one additional C atom incorporated in an amorphous Ru$_{80}$P$_{20}$ matrix, one cell, ground-state site, nearest neighbors Ru at 1.94, 1.98, 2.05, 2.10, 2.15 and 2.37 Å
functional: DFT (r2SCAN)
remark: a learned potential made the glass
vibrational frequency of C in the fixed host (lowest of three modes): 380 cm⁻¹
vibrational frequency of C in the fixed host (middle of three modes): 504 cm⁻¹
vibrational frequency of C in the fixed host (highest of three modes): 740 cm⁻¹